According to rev-vdW-DF2, the loss of one H atom from adsorbed BH3 to the Mo(110) surface, leaving BH2* and H*, at an oxygen precoverage of 8.0 atoms per nm² (lateral cell area: 1.12 nm²) (remark: this method missed its lab check on clean surfaces' barriers; the layer rearranges into a higher form than its reference, and a lower one may exist) has an activation barrier relative to the adsorbed reactant of 0.25 eV.
According to optB88-vdW//rev-vdW-DF2, the reaction COH* → OH* + C* on Ru/Si-terminated CsCl-type RuSi(110) (remark: the same calculation in rev-vdW-DF2 missed its lab check; the surface itself rearranges) has an activation barrier relative to the adsorbed reactant of 0.91 eV.
According to optB88-vdW//rev-vdW-DF2, the reaction Ru(EtCp)2* → Ru(cyclo[C(CH2CH3)CCHCHCH])(EtCp)* + H* on Ru(10-15) (remark: the same calculation in rev-vdW-DF2 missed its lab check; the barrier may be too low, as DFT didn't follow the whole path) has an activation barrier relative to the adsorbed reactant of 0.45 eV and a transition-state energy relative to the gas-phase reactant of -2.41 eV.
At the r2SCAN+rVV10//rev-vdW-DF2 level, the elementary step Ta(NH2)Br(ad) → TaBr(ad) + NH2(ad) on ε-TaN(10-11) terminated by N atoms (remark: the same calculation in rev-vdW-DF2 missed its lab check) shows an activation barrier relative to the adsorbed reactant of 0.70 eV.
At the r2SCAN+rVV10//rev-vdW-DF2 level, the loss of one H atom from adsorbed CH2CH(CH2)OH to the Ir(111) surface, leaving CH2C(CH2)OH* and H* (remark: the same calculation in rev-vdW-DF2 missed its lab check) shows an activation barrier relative to the adsorbed reactant of 0.63 eV.
According to rev-vdW-DF2, the reaction SiH3CH2CHCH2* → SiH2CH2CHCH2* + H* on Si-terminated MnP-type RhSi(011) (axes b < a < c) (remark: this method missed its lab check; it probably has a faster way to split; the saddle is mainly another motion than the bond's breaking) has an activation barrier relative to the adsorbed reactant of 0.15 eV and a transition-state energy relative to the gas-phase reactant of -0.89 eV.
At the rev-vdW-DF2 level, the formation of ring-opened BBB* from cyclo[BBB]* on rhodium (211) (remark: this method missed its lab check; the saddle has no imaginary mode on a rigid slab; the barrier may be too low, as DFT didn't follow the whole path) shows an activation barrier relative to the adsorbed reactant of 0.06 eV.
According to rev-vdW-DF2, RuCl2(CO)2(ads) → RuCl(CO)2(ads) + Cl(ads) on Al-terminated RuAl(100) (remark: this method missed its lab check; the barrier may be too low, as DFT didn't follow the whole path) has an activation barrier relative to the adsorbed reactant of 0.32 eV.
At the rev-vdW-DF2 level, H loss from adsorbed Mo(NH)(PF3)3 to give MoN(PF3)3* and H* on β-Mo2N(001) with Mo/N termination (remark: this method missed its lab check) shows an activation barrier relative to the adsorbed reactant of 1.22 eV.
According to rev-vdW-DF2, the dissociation of adsorbed CH3Cl into adsorbed CH3 and Cl on Ni/Si-terminated NiSi(010) (b < a < c setting) (remark: this method missed its lab check) has an activation barrier relative to the adsorbed reactant of 0.71 eV and a transition-state energy relative to the gas-phase reactant of 0.33 eV.
According to r2SCAN+rVV10//rev-vdW-DF2, the reaction Al(N(CH3)2)2(CH3O)* → Al(N(CH3)2)2* + CH3O* on Al-terminated Al3Ta(110) (remark: the same calculation in rev-vdW-DF2 missed its lab check) has an activation barrier relative to the adsorbed reactant of 0.86 eV and a transition-state energy relative to the gas-phase reactant of -2.81 eV.
According to rev-vdW-DF2, SiH2Br(ads) → SiH2(ads) + Br(ads) on tetragonal MoSi2(110) (Mo/Si termination) (remark: this method missed its lab check) has an activation barrier relative to the adsorbed reactant of 0.13 eV.
At the RPBE//rev-vdW-DF2 level, the surface reaction Co(CO)2_ads → Co(CO)_ads + CO_ads over Co(0001) shows an activation barrier relative to the adsorbed reactant of 0.26 eV.
At the optB88-vdW//rev-vdW-DF2 level, the reaction Al(N(CH3)2)(CH3)* → Al(N(CH3)2)* + CH3* on W(110) (remark: the same calculation in rev-vdW-DF2 missed its lab check) shows an activation barrier relative to the adsorbed reactant of 0.64 eV.
At the optB88-vdW//rev-vdW-DF2 level, the dissociation of adsorbed PH into adsorbed H and P on Si-terminated CoSi2(111) (remark: the same calculation in rev-vdW-DF2 missed its lab check) shows an activation barrier relative to the adsorbed reactant of 0.63 eV.
At the optB88-vdW//rev-vdW-DF2 level, the reaction Al(N(CH3)2)(Cp)* → Al(N(CH3)2)* + (Cp)* on Al/Sc-terminated Al3Sc(111) (remark: the same calculation in rev-vdW-DF2 missed its lab check) shows an activation barrier relative to the adsorbed reactant of 0.48 eV.
According to optB88-vdW//rev-vdW-DF2, the dissociation of adsorbed SiH3I into adsorbed SiH3 and adsorbed I on the Si-terminated (021) surface of C49-TiSi2 (indexed with a < c < b) (remark: the same calculation in rev-vdW-DF2 missed its lab check; it probably has a faster way to split; the saddle is mainly another motion than the bond's breaking; further bonds break past the saddle) has an activation barrier relative to the adsorbed reactant of 0.03 eV and a transition-state energy relative to the gas-phase reactant of -0.35 eV.
According to r2SCAN+rVV10//rev-vdW-DF2, the reaction Ti(N(CH3)2)2Cl* → Ti(N(CH3)2)2* + Cl* on N/Ti-terminated TiN(100) (remark: the same calculation in rev-vdW-DF2 missed its lab check) has an activation barrier relative to the adsorbed reactant of 1.00 eV.
At the r2SCAN+rVV10//rev-vdW-DF2 level, SiFI(ads) → SiF(ads) + I(ads) on Si-terminated NbSi2(10-12) (remark: the same calculation in rev-vdW-DF2 missed its lab check) shows an activation barrier relative to the adsorbed reactant of 0.08 eV.
At the r2SCAN+rVV10//rev-vdW-DF2 level, the reaction SiI3CH2CHCH2* → SiI2CH2CHCH2* + I* on Si-terminated IrSi(011) (axes b < a < c) (remark: the same calculation in rev-vdW-DF2 missed its lab check) shows an activation barrier relative to the adsorbed reactant of 0.75 eV and a transition-state energy relative to the gas-phase reactant of -1.20 eV.
At the r2SCAN+rVV10//rev-vdW-DF2 level, Al(CH3)3* → Al(CH3)2* + CH3* on acac-precovered, Al-terminated θ-CuAl2(001) (2.2 acac/nm²) (1.83 nm² cell, acac: acetylacetonate) (remark: the same calculation in rev-vdW-DF2 missed its lab check on clean surfaces' barriers; the layer has a lower arrangement that the search missed; the layer rearranges into a higher form than its reference, and a lower one may exist; the barrier may be too low, as DFT didn't follow the whole path; getting through the layer probably has a higher barrier) shows an activation barrier relative to the adsorbed reactant of 0.82 eV and a transition-state energy relative to the gas-phase reactant of 0.33 eV.
According to optB88-vdW//rev-vdW-DF2, the surface reaction Ni(CH2CHCH2)2_ads → Ni(CH2CHCH2)_ads + CH2CHCH2_ads over Ni(111) (remark: the same calculation in rev-vdW-DF2 missed its lab check; close to its periodic image, so may depend on the cell's size; it probably has a faster way to split; DFT didn't follow the whole path) has an activation barrier relative to the adsorbed reactant of 0.27 eV and a transition-state energy relative to the gas-phase reactant of -1.67 eV.